First-principles data

low-density amorphous structure of InGaZnO₄ at 5.53 grams per cubic centimetre, mean spectrum of 8 random O atoms, no defects, quench #8, broadening = 1 eV, energy calibrated to expt. ZnO peak by r2SCAN with half a core hole (remark: such values missed their lab check; a learned potential made the glass) -> photon energy at which the O K-edge absorption cross section first reaches 0.25 Mb 532.09 eV, normalized first moment of the O K-edge XAS spectrum over 528–548 eV 538.94 eV, energy of the 1st of 2 peaks in the oxygen K-edge X-ray absorption spectrum 535.4 eV, photon energy of O K-edge absorption peak 2 of 2 538.0 eV
non-crystalline Ga-Zn oxide of metal composition Ga:Zn = 5:1, O atom (neighbours Ga at 1.89 Å (which has 4 O), Ga at 1.92 Å (4 O), Ga at 1.97 Å (6 O), Zn at 2.07 Å (6 O)), no defects, quench #3, broadening = 1 eV, energy calibrated to expt. ZnO peak by r2SCAN with half a core hole (remark: such values missed their lab check; a learned potential made the glass) -> photon energy at which the O K-edge absorption cross section first reaches 0.25 Mb 533.57 eV, normalized first moment of the O K-edge XAS spectrum over 528–548 eV 539.59 eV, energy of the 1st of 3 peaks in the oxygen K-edge X-ray absorption spectrum 535.8 eV, photon energy of O K-edge absorption peak 2 of 3 539.5 eV, oxygen K-edge NEXAFS peak position (3rd peak out of 3) 543.4 eV
non-crystalline Ga-Zn oxide of metal composition Ga:Zn = 2:1, O atom (neighbours Ga at 1.83 Å (which has 4 O), Ga at 1.84 Å (4 O), Zn at 1.94 Å (4 O); 2.25 Å from the defect) at an O vacancy (charge 0; the missing O was bonded to 2 Ga and 1 Zn; nearest metals Ga at 1.4 Å, Ga at 1.7 Å, Zn at 2.3 Å, Ga at 3.1 Å and Ga at 3.1 Å), broadening = 1 eV, energy calibrated to expt. ZnO peak by r2SCAN with a full core hole (remark: such values missed their lab check; a learned potential made the glass) -> photon energy at which the O K-edge absorption cross section first reaches 0.25 Mb 532.68 eV, normalized first moment of the O K-edge XAS spectrum over 528–548 eV 538.89 eV, energy of the 1st of 2 peaks in the oxygen K-edge X-ray absorption spectrum 535.3 eV, photon energy of O K-edge absorption peak 2 of 2 545.8 eV
amorphous multicomponent oxide with In, Ga and Zn cations in a mole ratio of 2:1:3, random O atom, without defects by r2SCAN with half a core hole (remark: such values missed their lab check; a learned potential made the glass) -> mean of 56 site-resolved O K-edge NEXAFS onsets (threshold of 0.25 Mb, spectra broadened by 1 eV and calibrated to the experimental peak of ZnO) 531.92 eV, O K-edge onset (σ = 0.25 Mb, 1 eV broadening, calibrated to expt. ZnO peak, min. of 56 sites) 530.88 eV, maximum O K-edge absorption onset over 56 sites (cross-section threshold 0.25 Mb, 1 eV broadening, calibrated to the measured ZnO peak) 532.85 eV, site-to-site variation in the oxygen K-edge onset (1σ, 56 sites) 0.50 eV, mean E_onset at the O K edge (3 sites bonded to 1 Ga + 2 Zn, threshold 0.25 Mb, broadening 1 eV, calibrated to expt. ZnO peak) 532.22 eV, mean E_onset at the O K edge (3 sites bonded to 1 Ga + 3 Zn, threshold 0.25 Mb, broadening 1 eV, calibrated to expt. ZnO peak) 532.53 eV
non-crystalline In-Ga oxide of metal composition In:Ga = 1:2, O atom (neighbours Ga at 1.85 Å (which has 4 O), Ga at 1.92 Å (4 O), Ga at 1.94 Å (5 O)), no defects, quench #6, broadening = 1 eV, energy calibrated to expt. ZnO peak by r2SCAN with half a core hole (remark: such values missed their lab check; a learned potential made the glass) -> photon energy at which the O K-edge absorption cross section first reaches 0.25 Mb 532.69 eV, normalized first moment of the O K-edge XAS spectrum over 528–548 eV 539.46 eV, energy of the 1st of 3 peaks in the oxygen K-edge X-ray absorption spectrum 535.0 eV, photon energy of O K-edge absorption peak 2 of 3 538.2 eV, oxygen K-edge NEXAFS peak position (3rd peak out of 3) 541.8 eV